Computed values

formula & symmetry & case & method & EA [eV] \\
\hline
Sr2ZnO3 & Pnma & (001) surface, ending in Zn over O, from the bulk band edges & DFT-HSE06 & 1.47 \\